Calculated properties

Q: What does r²SCAN+rVV10 give for a 3-atom Co cluster on bare Ge(100), with buckled dimers (p(2×2)) (lowest form found, including any reaction with the surface) (remark: this method missed its lab check; may include a change of the surface itself; an atom lies within the surface; it reacts with the surface, and a lower structure may well be missing)?
A: The average binding energy per atom of the supported cluster, free-atom reference (positive = bound) is 3.96 eV.

Q: What does r²SCAN+rVV10 give for the reaction C3H9Si* + NH3 → C3H11NSi + H* at a full inhibitor layer of (dimethylamino)trimethylsilane (bound by SiMe3(NMe2) + H* → SiC3H9* + C2H7N; 0.7 per nm²) on methylated amorphous SiO2 as a model for SiOCH, with 2.8 Si–CH3 nm⁻² and 1.4 OH nm⁻² (A = 1.45 nm² per cell) (remark: one patch of a glass that a learned potential made; the slab may have a lower form)?
A: The newly formed H-O bond length in the product is 0.96 Å.

Task: estimate the r²SCAN+rVV10//rev-vdW-DF2 result for IrAl(110) slab, Al/Ir-terminated, with adsorbed atomic F (remark: the same calculation in rev-vdW-DF2 missed its lab check on binding energies).
Answer: harmonic Gibbs free energy of adsorption at 10 Pa and 200 °C -3.30 eV, harmonic Gibbs free energy of adsorption at 10 Pa and 300 °C -3.10 eV and harmonic Gibbs free energy of adsorption at 10 Pa and 400 °C -2.90 eV

Task: estimate the r2SCAN result for the Σ99 (557)[1-10] symmetric tilt grain boundary in rock-salt TiN (remark: not checked against measurements).
Answer: work of separation W_sep to relaxed, clean crystal surfaces 4.18 J m-2 and ideal work of cleavage of the bulk crystal on the GB planes 6.58 J m-2

Q: What does HSE06 (partly with r²SCAN force constants) + T-matrix and Boltzmann transport give for the O_C defect in 4H-SiC (4H, hexagonal carbon site, +1 charge state with 1 unpaired electron, electron-phonon scattering neglected, isotropic average) (remark: the same calculation in r2SCAN missed its lab check on dopants that give free carriers; the defect's scattering is probably a little low; leaves out scattering by the defect's spin or reorientation; from a small supercell, whose images affect the defect strongly)?
A: The lattice thermal conductivity κL (300 K, 1e17 defects/cm³) is 470 W/m·K, the kL (300 K, defect conc. 1e18 cm⁻³) is 460 W/m·K, the lattice thermal conductivity κl (300 K, 1e19 defects/cm³) is 388 W/m·K and the κph (T = 300 K, N_def = 1 × 10²⁰ cm⁻³) is 218 W/m·K.

Q: What does RPBE ΔSCF on r²SCAN+rVV10 geometries give for a surface Ru atom (bonded to 9 Ru, and to Al and C of the adsorbate; 0.1 Å above the adsorbate-free surface's top heavy atom; one of 2 alike) beside intact adsorbed AlHMe2 on adsorbate-free Ru(0001) (adsorbed at a surface density of 0.99 × 10¹⁴ per cm²) (remark: its lab check passed, but had no case like this; at best metastable, as a reacted form is lower)?
A: The Fermi-referenced Ru 3d5/2 XPS binding energy calibrated to a single measured peak is 279.69 eV and the XPS chemical shift of Ru 3d5/2 from the substrate component is -0.30 eV.

Q: What does binary-encounter-Bethe (BEB) theory on Hartree-Fock orbitals with an ωB97M-V threshold give for gaseous ZrCl(NMe2) (name: chloro(dimethylamido)zirconium) (remark: not checked against measurements; Hartree-Fock's electronic state may differ from DFT's; a ground state's spin is unsure)?
A: The total electron-impact ionization cross section at 50 eV is 15.3 Å², the total electron-impact ionization cross section at 70 eV is 15.9 Å², the total electron-impact ionization cross section at 100 eV is 15.3 Å², the total electron-impact ionization cross section at 200 eV is 11.9 Å², the total electron-impact ionization cross section at 500 eV is 6.93 Å² and the total electron-impact ionization cross section at 1000 eV is 4.18 Å².

Q: What does ωB97M-V//ωB97X-D3(BJ) give for gaseous ZrCl2(StBu) (name: (tert-butanethiolato)dichlorozirconium) (remark: not checked against measurements; a ground state's spin is unsure)?
A: The adiabatic electron affinity including structural rearrangement of the anion is 1.38 eV.

Q: What does HSE06 give for As on In's site in zinc-blende InP [F-43m]?
A: The E_ZPL (electron capture, initial charge +2) is 0.81 eV, the lattice relaxation energy for electron capture by the +2 charge state is 0.27 eV, the average phonon energy ⟨ħω⟩ for electron trapping at a defect of charge +2 is 32 meV, the lower bound on the HR factor for electron capture at charge +2 is 8.6, the classical nonradiative multiphonon (NMP) barrier for electron capture in charge state +2 is 0.26 eV and the PL band maximum ħω_max for radiative capture of a CBM electron in charge state +2 is 0.54 eV.

Task: estimate the r²SCAN+rVV10 on rescaled rev-vdW-DF2 geometries result for Ti substituting for one Si atom at a depth of 4.4 Å in Si-terminated tetragonal WSi2(112) (remark: the same calculation in rev-vdW-DF2 missed its lab check on pure metals).
Answer: substitution energy E_sub (Ti on the Si site, elemental solid reference states) 0.57 eV

Q: What does PBEsol + Boltzmann transport with a constant mean free path give for SrMg2Pd [Cmcm] (r2SCAN structure, axes a < c < b) (remark: not checked against measurements)?
A: The orbital magnetoresistance with the field perpendicular to the current (three-axis average, field × mean free path = 100 T nm) is 3.6 %, the orbital magnetoresistance with the field perpendicular to the current (three-axis average, field × mean free path = 1000 T nm) is 69 %, the longitudinal orbital MR ratio [ρ(B) − ρ(0)]/ρ(0) at Bℓ = 100 T nm, three-axis mean is 1.3 % and the longitudinal orbital MR ratio [ρ(B) − ρ(0)]/ρ(0) at Bℓ = 1000 T nm, three-axis mean is 20 %.

Task: estimate the HSE06 result for O interstitial in 1:3:2 (In:Ga:Zn) amorphous In-Ga-Zn oxide (peroxide site, bond lengths at q = 0: O(1)–Ga 1.89 Å, O(1)–In 2.13 Å, O(2)–Ga 1.93 Å, O(2)–In 2.55 Å) (remark: a learned potential made the glass; not checked against measurements, and a related check on crystals missed; one site in one model).
Answer: ε(0/2-) − Ev 1.50 eV

Task: estimate the HSE06 on r²SCAN geometries result for cubic In2O3 (space group Ia-3) in which Zr replaces 3.12% of the In atoms (9.5×10²⁰ cm⁻³) (neutral dopant in a periodic supercell, site coordinated by 6 O, undoped r2SCAN lattice parameters, site symmetry 2, without SOC) (remark: not checked against measurements; another form is close in energy, and other methods may prefer it).
Answer: EF − EC (rigid-band approximation, undoped host at the same electron concentration) 1.201 eV and density of states at the Fermi energy for a rigid-band model of the pristine host with equal electron density 1.5e+21 per eV per cm³

Task: estimate the r2SCAN result for polar orthorhombic (Pca21) ZrO2 with Al on 3.12% of the cation sites, Gd on 3.12% of the cation sites and compensating vacancies on 1.56% of the O sites (stress-free, one quasi-random Zr30AlGdO63 cell, single domain, axis 1 the long one and 3 along the polarization as counted from fluorite) (remark: not checked against measurements).
Answer: elastic constant C44 76 GPa, elastic constant C55 65 GPa and elastic constant C66 103 GPa

Q: What does ωB97M-V//r²SCAN+rVV10 give for the reaction Zn* + 2 F* + pyridine(g) → Zn vacancy + ZnF2(py)(g) (py = pyridine) at a top Zn atom (originally bonded to 4 F and 1 O) on fluorinated wz-ZnO(10-10), 11.9 F nm⁻² (surface area of 1.34 nm² per cell) (remark: not checked against measurements; the surface is metastable, as it has a lower form)?
A: The overall energy of reaction per atom etched is 1.53 eV.

Q: What does r²SCAN on r²SCAN+rVV10 geometries give for an S atom (in F4S, which has no bond to the surface; bonded to 4 F) of reacted SF6 (split into F4S (with no bond to the surface) and 2 × F (on Si)) on Si(100)-(2×1), with one H on each dimer atom (coverage 0.85 per nm²) (remark: other products may be lower)?
A: The net Bader charge of the sulfur atom in the ground state is 2.63 e.

Q: What does r²SCAN+rVV10//rev-vdW-DF2 give for CH3C(CH)CH2 on Si-terminated h-MoSi2(10-11) (remark: the same calculation in rev-vdW-DF2 missed its lab check)?
A: The E_f (vs. CH4(g), H2(g)) is 3.00 eV.

Task: estimate the LC-ωPBE-D3(BJ)/SMD//B3LYP-D4 result for aqueous hydrolysis of the Si–O bond in the Sn silicate model cluster Si(OH)3-OSn(OH)3 with the assistance of H3PO4 (with 3 extra explicit water molecules and 1 M etchant, via an associative route) (remark: this method missed its lab check; includes the metal's uptake of water; the metal may hold too few waters; forms with a further bridge, which can be much lower, were left out).
Answer: free energy of the pre-reaction complex with respect to the isolated reactants at 25 °C -40.7 kJ/mol, Gibbs free energy of the first transition state (Si-O bond formation) relative to the separated reactants at 25 °C 23.5 kJ/mol, G_rel of the 1st intermediate (adduct, T = 25 °C, referenced to separated reactants) 11.9 kJ/mol, G_rel of the 2nd TS (H transfer, 25 °C, reference: reactants at infinite separation) 15.6 kJ/mol, relative free energy at 25 °C of the adduct formed as the second intermediate, with the sum of the isolated reactants set to zero 16.8 kJ/mol and G_rel of the 3rd intermediate (adduct, T = 25 °C, zero at isolated reactants) 0.6 kJ/mol

Task: estimate the detailed balance with unit sticking on optB88-vdW//rev-vdW-DF2 result for Al(CH3)Br2 adsorbed on Al-terminated Al3Ti(110) (remark: the same calculation in rev-vdW-DF2 missed its lab check on binding energies).
Answer: common logarithm of the desorption rate coefficient k_des in s⁻¹ at 200 °C -1.9, common logarithm of the desorption rate coefficient k_des in s⁻¹ at 300 °C 1.3 and common logarithm of the desorption rate coefficient k_des in s⁻¹ at 400 °C 3.6

Task: estimate the LDA result for polar orthorhombic Hf0.5Zr0.5O2 (S.G. 29, Pca21), 1.56% O site vacancies, uncompensated (Hf16Zr16O63 SQS (one configuration), (001) film, in-plane strain 0% biaxial, single domain, long axis labelled 1, polarization axis labelled 3 with its sense taken from the fluorite parent) (remark: not checked against measurements).
Answer: elastic constant C11 412 GPa, elastic constant C22 397 GPa, elastic constant C33 367 GPa, elastic constant C23 132 GPa, elastic constant C13 131 GPa and elastic constant C12 170 GPa

Q: What does HISS give for a Si dangling bond (backed by two Si and one Ge, a centre of the Pb family) near the interface of SiO2/Si0.75Ge0.25(001) interface with the Si0.75Ge0.25 strained to Si (0.9 Å into the Si0.75Ge0.25 from interface 1, total charge +1, reaction: Si-H + H in a bond of the channel → bare Si + H2) (remark: one path at one site in one model; the same calculation in HSE06 missed its lab check)?
A: The reverse reaction barrier is 0.62 eV.

Task: estimate the LDA + Landauer transport result for Co substituting for Ni at the Σ3 (112)[1-10] symmetric tilt grain boundary in CsCl-type NiAl (with 4.98 solute atoms per square nanometre) (remark: the same calculation in r2SCAN missed its lab check on pure metals' clean boundaries; the solute hardly binds there; the solute's site lies off the boundary plane; what a magnetic solute adds depends strongly on the functional; the functionals differ on the solute's moment; may not be converged; its magnetic state is unsure).
Answer: solute contribution to the specific grain boundary resistance 0.181 fΩ m², specific resistance (resistance × area) 0.454 fΩ m², average probability of electron reflection 32.3 % and area-normalized Landauer conductance 0.7117 ×10¹⁵ S/m²

Task: estimate the transition-state theory on rev-vdW-DF2//r²SCAN+rVV10 result for the reaction nPrCOOH → C4H7O2* + H* (by O-H scission; nPrCOOH = butanoic acid) on a-HfO2 with a surface OH coverage of 6.7 per nm² (at a gas pressure of 10 Pa, in a 1.19 nm² simulation cell) (remark: this method missed its lab check on sticking probabilities; no saddle was found; one patch of a glass that a learned potential made; other bonds change too; the product can fall back, so it assumes a further step that takes 1 s).
Answer: log10(r_net / s⁻¹) per site at 150 °C, competing reactions neglected 2.3, log10(r_net / s⁻¹) per site at 250 °C, competing reactions neglected -0.9, log10(r_net / s⁻¹) per site at 350 °C, competing reactions neglected -3.1 and log10(r_net / s⁻¹) per site at 450 °C, competing reactions neglected -4.6

Q: What does scalar-relativistic r²SCAN give for a neutral C atom interacting with a neutral Mg atom in vacuum (lowest-energy state found, separate α and β spatial orbitals)?
A: The mean-square total spin ⟨S²⟩ at a distance of 1.3 Å is 2.01, the mean-square total spin ⟨S²⟩ at a distance of 1.4 Å is 2.67, the mean-square total spin ⟨S²⟩ at a distance of 1.5 Å is 2.69, the mean-square total spin ⟨S²⟩ at a distance of 1.6 Å is 2.70, the mean-square total spin ⟨S²⟩ at a distance of 1.8 Å is 2.69 and the mean-square total spin ⟨S²⟩ at a distance of 2 Å is 2.66.

Task: estimate the r2SCAN result for an additional O atom in a-Ta36Si14N50 (in one cell, at the highest saddle of the easiest endless path, with nearby atoms Si 1.80, Si 1.86, Ta 2.11, Ta 2.17 Å away) (remark: a learned potential made the glass).
Answer: Bader effective charge of O -1.63 e, estimated partial volume per O atom 4.7 Å^3 and maximum host-atom displacement d_max (found for tantalum) 0.54 Å

Task: estimate the HISS result for a threefold-coordinated Ge with two O and one Ge neighbours and an unpaired dangling bond, near the GeO2/Ge(001) interface (model 2) (1.1 Å into the amorphous GeO2 from interface 1, total charge 0, reaction: Ge• + H2O → Ge-OH + H) (remark: one path at one site in one model; the released atom ends up bonded, not free; an end point may not be fully relaxed; may include a change elsewhere in the stack; the path dips below its start; not checked against measurements).
Answer: energy change from the isolated neutral dangling bond and gaseous H2O to the initial state 0.06 eV

Q: What does r²SCAN-D4//ωB97X-D3(BJ) give for the gas-phase dissociation CoOF → CoF + O (remark: not checked against measurements; a ground state's spin is unsure)?
A: The BDE(0 K) is 5.01 eV.

Q: What does r²SCAN+rVV10 give for initially bare amorphous InGaZnO4, after adsorbing 6.0 HBr per nm² (1.16 nm² cell) (remark: a rebuilt layer, which a real surface needn't reach; from a provisional projection; one patch of a glass that a learned potential made)?
A: The baseline mean ICOHP per surviving Ga–O back bond, prior to modification, surface Ga that goes on to bond 1 added Br is -6.00 eV and the mean ICOHP of remaining gallium–oxygen back bonds after the modification at surface Ga attached to 1 added Br is -5.78 eV.

Task: estimate the r2SCAN result for Ti-substituted Pca2₁ Hf0.5Zr0.5O2, 6.25% of cation sites (coherent with the (111) plane of the polar phase at -3% biaxial strain, in its own most stable orientation, one SQS supercell (Hf15Zr15Ti2O64)) (remark: not checked against measurements).
Answer: relative energy with respect to the ferroelectric Pca2_1 film -0.9 meV per formula unit

Q: What does B2GP-PLYP-D3(BJ)//ωB97X-D3(BJ) give for electron-induced heterolysis of gas-phase Ru(N2) into the Ru anion and the N2 cation (remark: not checked against measurements; an atom's spin-orbit lowering may be too small)?
A: The thermodynamic energy threshold E_thr at 0 K is 15.43 eV.

Task: estimate the LDA result for layered hexagonal Al0.75Sc0.25N (layers constrained to be planar) doped with 6.25% Ca on the cation sublattice and charge-compensated by 2.08% vacancies on the N sublattice (stress-free, Al33Sc12Ca3N47 SQS supercell, one configuration) (remark: not checked against measurements).
Answer: relative energy with respect to the wurtzite phase 44.3 meV per formula unit

Q: What does r2SCAN give for an O atom (of a hydroxyl; neighbours In at 2.11 Å (which has 6 O), In at 2.14 Å (6 O); H at 0.983 Å; 0.98 Å from the defect) at interstitial H (charge -1; as a hydroxyl; nearest metals In at 2.6 Å, Ga at 2.7 Å, In at 2.7 Å, In at 3.1 Å and Zn at 3.2 Å) in In-Ga-Zn oxide (amorphous, 10:1:1 metal atomic ratio) (remark: such values missed their lab check; a learned potential made the glass; metals trap two of the electrons, and in HSE06 such forms are almost never as stable as charge +1; includes a lasting rearrangement of the glass)?
A: The oxygen-17 quadrupolar coupling C_Q is -6.03 MHz and the electric-field-gradient (EFG) asymmetry η is 0.75.